Computed values

[DFT (PBEsol)] Si3CGe2 (space group Cm), +1% biaxial strain in the (010) plane: maximum first-shell bond length around germanium = 2.507 Å, out-of-plane strain ε_⊥ for the (010) orientation = -0.879 %
[DFT (PBE)] MoGeSi (space group P2_1/m), +2% uniaxial strain along [100]: maximum first-shell bond length around germanium = 3.089 Å, mean strain normal to the load axis = -0.440 %
[r2SCAN meta-GGA] Sc3Co2Ge3 (space group Cmcm), -1% biaxial strain in the (001) plane: maximum first-shell bond length around germanium = 2.461 Å, out-of-plane strain ε_⊥ for the (001) orientation = 0.851 %
[DFT (PBEsol)] ZrTiSiGe (space group Pm), at 8 GPa: maximum first-shell bond length around germanium = 3.223 Å, ΔV/V_0 = -5.706 %